Within hybrid DFT (HSE06), a phosphorus substitutional on silicon complexed with an oxygen monovacancy in zircon-type ZrSiO₄ (charge state 0, total spin 1/2, point group approx. Cs) is found to have a net spin magnetization summed over all O sites of 0.22 electrons, a net spin magnetization summed over all P sites of 0.10 electrons, a net spin magnetization summed over all Si sites of 0.01 electrons and a net spin magnetization summed over all Zr sites of 0.66 electrons.